crystal, symmetry, case, theory, result
Sr2Mg6Zn3, P31m, "neutral Mg vacancy (8-fold site), 33-atom cell", PBEsol, density of states within about 0.4 eV of the Fermi level 0.614 states/eV per atom
Ti5ReMo2, Pmm2, -, r2SCAN+SOC, density of states within about 0.4 eV of the Fermi level 1.287 states/eV per atom; energy of mixing from Ti5Mo3 and Ti5Re3 in the Pmm2 structure 1.390 meV/atom
Rh6Al2B, Fm-3m, "indium dopant on an aluminum site, 1 of 8 replaced", optB88-vdW, density of states within about 0.4 eV of the Fermi level 0.755 states/eV per atom
YAu2Si2, I4/mmm, "aluminum dopant on a silicon site, 1 of 10 replaced", PBEsol, density of states within about 0.4 eV of the Fermi level 0.263 states/eV per atom
Sn4GeSi3, P1, "neutral Ge vacancy, 32-atom cell", r²SCAN, density of states within about 0.4 eV of the Fermi level 0.180 states/eV per atom
MoVS3Se, Pmm2, "bismuth dopant on a sulfur site (site 2 of 3), 1 of 12 replaced", MGGAC, density of states within about 0.4 eV of the Fermi level 0.492 states/eV per atom
AuCu2, I4/mmm, -, HSE06, density of states within about 0.4 eV of the Fermi level 0.231 states/eV per atom
LaIrSb, P31m, "neutral iridium vacancy (next to 6 La and 3 Sb), 27 atoms per supercell", BLYP, density of states within about 0.4 eV of the Fermi level 0.510 states/eV per atom